First-principles data

## Ru<sub>2</sub>HfSc<sub>2</sub>Y<sub>2</sub>Ba<sub>2</sub>As<sub>2</sub>O<sub>8</sub> (I4/mmm)
LDA results
B<sub>0</sub>: 167 GPa

## Fe<sub>2</sub>MoSi<sub>5</sub> (P-4n2)
r2SCAN results
B<sub>0</sub>: 169 GPa

## CsAlSn4Ge (cesium aluminum tin germanide) (I-4m2, #119)
r2SCAN results
B<sub>0</sub>: 37 GPa

## Cr<sub>2</sub>B<sub>5</sub> (P-3m1)
r2SCAN results
B<sub>0</sub>: 283 GPa

## zircon-type bismuth vanadate
r2SCAN results
B<sub>0</sub>: 125 GPa
measured: BiVO4 (C2/c): bulk modulus = 150 GPa

## FeLiF<sub>4</sub> (P2<sub>1</sub>/c)
r²SCAN+U results
B<sub>0</sub>: 65 GPa

## YCF (C2/m)
r2SCAN results
B<sub>0</sub>: 78 GPa

## scandium niobate (ScNbO<sub>4</sub>) (P2<sub>1</sub>2<sub>1</sub>2)
r2SCAN results
B<sub>0</sub>: 189 GPa

## NiSmP (P6<sub>3</sub>/mmc)
r2SCAN results
B<sub>0</sub>: 128 GPa

## Cu<sub>2</sub>CeSrO<sub>4</sub> (P2/m)
r²SCAN+U results
B<sub>0</sub>: 100 GPa

## AuCd-type IrMo
r2SCAN results
B<sub>0</sub>: 332 GPa

## MnBeO<sub>3</sub> (R-3c)
r2SCAN results
B<sub>0</sub>: 245 GPa